Hartree-Fock gives ordered PdTe0.5Se0.5S (P1) (P1 order with 67% unlike pairs) (remark: doubtful: it includes the strain energy of another functional's geometry) a ΔE relative to the P21 configuration of 63.92 meV/atom.